Calculated properties

La₄GaTe₂Se [P2/m] / r2SCAN+rVV10 / electrons per atom (filled shells, La 5d) 2.1 / band centre from the Fermi level (filled shells, La 5d) -2.53 eV / electrons per atom (filled shells, La 4f) 0.1 / band centre from the Fermi level (filled shells, La 4f) -2.05 eV / electrons per atom (filled shells, Ga 4s) 1.2 / band centre from the Fermi level (filled shells, Ga 4s) -5.55 eV
La₃Ni₂Rh₂Si₄ [Immm] / r²SCAN / electrons per atom (filled shells, La 5d) 2.1 / band centre from the Fermi level (filled shells, La 5d) -2.71 eV / electrons per atom (filled shells, La 4f) 0.2 / band centre from the Fermi level (filled shells, La 4f) -1.85 eV / electrons per atom (filled shells, Ni 3d) 8.9 / band centre from the Fermi level (filled shells, Ni 3d) -2.19 eV
TiNi₆Zn₃ [P2₁/m] / r²SCAN / electrons per atom (filled shells, Ti 3d) 3.0 / band centre from the Fermi level (filled shells, Ti 3d) -2.62 eV / electrons per atom (filled shells, Ni 3d) 9.0 / band centre from the Fermi level (filled shells, Ni 3d) -1.93 eV / electrons per atom (filled shells, Zn 3d) 10 / band centre from the Fermi level (filled shells, Zn 3d) -7.42 eV
Y₅Pd₄Zn [P4/mmm] / r²SCAN / electrons per atom (filled shells, Y 4d) 2.1 / band centre from the Fermi level (filled shells, Y 4d) -2.27 eV / electrons per atom (filled shells, Pd 4d) 9.3 / band centre from the Fermi level (filled shells, Pd 4d) -3.39 eV / electrons per atom (filled shells, Zn 3d) 9.9 / band centre from the Fermi level (filled shells, Zn 3d) -7.31 eV